LiOsSi$_2$O$_6$ [No. 225] by r²SCAN => average DOS within approximately ±0.2 eV of the Fermi level 0.280 states/eV per atom
ordered Ta$_{0.5}$Nb$_{0.5}$P [No. 25], +1% uniaxial strain along [010] by GGA-PBEsol (remark: doubtful) => average DOS within approximately ±0.2 eV of the Fermi level 0.099 states/eV per atom
Hf$_2$CGe [No. 44], on the lattice of Hf2CSi by LDA => average DOS within approximately ±0.2 eV of the Fermi level 0.687 states/eV per atom, Fermi-surface average of v$_F$ 3.413 10⁵ m/s
MgPd3 [Cmmm] by GGA-PBE => average DOS within approximately ±0.2 eV of the Fermi level 0.671 states/eV per atom
VPtTe$_4$ [No. 10] by optB88-vdW => average DOS within approximately ±0.2 eV of the Fermi level 0.613 states/eV per atom, spin polarization near E$_F$ 48.43 %, largest local spin magnetic moment μ$_{spin}$ 1.844 Bohr magnetons
lead hafnium niobium oxide Pb2HfNbO6 [P4/mmm, tetragonal], -1.2% biaxial strain in the (110) plane by GGA-PBEsol => average DOS within approximately ±0.2 eV of the Fermi level 0.357 states/eV per atom, E$_{strain}$ 3.362 meV atom⁻¹, mean in-plane stress σ$_∥$ (positive = tensile) -3.006 GPa
ScHf$_5$ [No. 189] by GGA-PBE => average DOS within approximately ±0.2 eV of the Fermi level 0.680 states/eV per atom
RuPd$_2$Ni$_3$Si$_3$ [No. 38], +3% biaxial strain in the (001) plane by r²SCAN => average DOS within approximately ±0.2 eV of the Fermi level 0.489 states/eV per atom